Crystal  Symmetry  Case  Functional  Remark  Result
HgMg₃Te₄  No. 215  F_Te defect  r²SCAN+rVV10 with HSE06 band edges  -  (+1/-1) transition level above the valence band 1.28 eV; (+1/-1) transition level below the conduction band 0.70 eV
Nb2Pd3Se8  Pbam  Se vacancy, site 4h at 0.07 0.38 0.5  HSE06  -  (+1/0) donor level above the valence band 0.31 eV; (+1/0) donor level below the conduction band 0.69 eV
CrAgF₄  No. 14  (100) slab, half a layer of Ag termination above F, from the bulk band edges  HSE06  -  E_vac − E_CBM 2.64 eV
Pt₃RhY₄  No. 25  (011) slab, half a layer of Pt termination above Pt, Y, Y and Pt  r²SCAN  -  work function φ 3.76 eV
NbS₃ (niobium trisulphide)  No. 14  F_S defect, Wyckoff position 4e at (0.13, 0.07, 0.92)  r²SCAN+rVV10 with HSE06 band edges  further charges may be stable  zero-phonon transition energy for hole capture by the q = -1 defect 0.79 eV; dFC (hole capture, initial charge state -1) 0.25 eV; average vibrational quantum for hole capture by a center of charge -1 30 meV; lower-bound estimate of the Huang–Rhys parameter S for hole trapping in charge state -1 8.2; classical hole capture barrier (q = -1) 0.30 eV; luminescence peak if a centre of charge -1 captures a hole radiatively 0.54 eV
MgGaN  P4/nmm  (001) surface, ending in Ga over N  r²SCAN  -  outward displacement of the outermost Ga atoms relative to the slab centre 0.04 Å
Ge4Se3S  P-1  Hf on Ge's site, site 2i at 0.24 0.62 0.62  r²SCAN+rVV10 with HSE06 band edges  further charges may be stable  (+2/+1) double donor level above the valence band 0.73 eV; (+2/+1) double donor level below the conduction band 0.73 eV
monoclinic ordered CuBSe0.5S1.5  C2  substitutional holmium impurity at the copper site  r²SCAN with HSE06 band edges  further charges may be stable; 4f levels left out  (+2/+1) double donor level above the valence band 1.49 eV; (+2/+1) double donor level below the conduction band 1.08 eV; (+1/0) donor level above the valence band 1.55 eV; (+1/0) donor level below the conduction band 1.02 eV; (0/-2) transition level above the valence band 2.37 eV; (0/-2) transition level below the conduction band 0.20 eV
TaZn₂N₃  No. 36  Va_N defect, Wyck. 8b, frac. coords. 0.16 0.17 0.38  r²SCAN with HSE06 band edges  -  (+3/+2) triple donor level above the valence band 0.19 eV; (+3/+2) triple donor level below the conduction band 3.31 eV; (+2/+1) double donor level above the valence band 0.73 eV; (+2/+1) double donor level below the conduction band 2.76 eV; (+1/0) donor level above the valence band 2.49 eV; (+1/0) donor level below the conduction band 1.01 eV
CuZrGeAs  No. 129  (112) slab, As termination above Zr  r²SCAN  -  work function φ 4.40 eV
ZnGa3ON3  P1  N on O's site, site 1a at 0.16 0.83 0.45, in equilibrium with the phases into which the crystal would decompose  r²SCAN with HSE06 band edges  further charges may be stable  formation energy in the +1 charge state with the Fermi level at the valence band maximum 2.59 eV; formation energy in the 0 charge state with the Fermi level at the valence band maximum 2.17 eV; formation energy in the -1 charge state with the Fermi level at the valence band maximum 2.51 eV
HfIrSn  P-62m  (11-21) surface, ending in 2 Ir over 2 Hf  r²SCAN  -  work function φ 4.24 eV
cuspidine (Ca₄Si₂O₇F₂)  -  S_F defect, Wyckoff position 4e at (0.43, 0.51, 0.6)  r²SCAN with HSE06 band edges  -  unpaired-electron count n_unp at a net charge of +3 0.00; unpaired-electron count n_unp at a net charge of +2 1; unpaired-electron count n_unp at a net charge of +1 0.00; unpaired-electron count n_unp at a net charge of 0 1; unpaired-electron count n_unp at a net charge of -1 0.00
CoHfSi  No. 62  (100) slab, 2 Hf termination above Co and, on the other side, Co termination above Si  r²SCAN  -  surface energy γ̄ (mean of top and bottom surfaces) 2.58 J m⁻²; half the trace of the mean surface stress tensor (tensile positive) 2.7 N/m
ZnSe  F-43m  Sn migration by the vacancy mechanism, zinc-blende, on Zn's site, paired with a vacancy of Zn, charge 0  r²SCAN  -  barrier to long-range migration in three dimensions 1.34 eV; highest solute-jump saddle-point energy Esp 1.27 eV
MnSbTe₄  No. 12  -  r²SCAN+rVV10  -  E_exfol 20.6 meV/Å²; exfoliation energy E_exf 101 meV per atom; interlayer binding energy for an energetically more favourable stacking 22.4 meV/Å²; N(EF) of the monolayer 0.49 per eV per atom; monolayer work function 5.05 eV
GaN (gallium mononitride)  -  Ca_Ga–Mg_Ga center  HSE06  shallow levels aren't counted  lowest stable charge state -2 e
HfNbCoSi2  C2/m  (20-1) surface, ending in Hf over NbSi  r²SCAN  -  azimuthally averaged tensile surface stress 1.1 N/m
ReNiBa₂O₆  No. 225  -  r²SCAN  -  Re–O nearest-neighbor distance 1.93 Å; Ni–O nearest-neighbor distance 2.10 Å; Ba–O nearest-neighbor distance 2.85 Å
MoAlO₃  No. 11  -  r²SCAN+U  -  net spin moment 0.00 μ_B/atom
GeSb₄Te₄  No. 164  (10-11) slab, Te termination above Sb and Te  r²SCAN+rVV10  -  outward displacement of the outermost Te atoms relative to the slab centre 0.17 Å
AlSnSbO6  P-31c  Mg on Al's site, in the growth that favours it most  r²SCAN with HSE06 band edges  further charges may be stable  formation energy in the 0 charge state with the Fermi level at the valence band maximum 2.25 eV; formation energy in the -1 charge state with the Fermi level at the valence band maximum 3.53 eV
alpha-bismuth orthotantalate  -  self-localized electron  r²SCAN  -  self-trapping energy 0.37 eV; level position below the CBM 1.53 eV; distortion energy E_dist 1.16 eV; hopping barrier 0.07 eV
Nd₁₀S₁₉  No. 86  P_S defect, Wyckoff position 8g (0.08, 0.61, 0.75), chemical potential limit giving the lowest defect formation energy  r²SCAN with HSE06 band edges  further charges may be stable  formation energy with the Fermi level at midgap 1.40 eV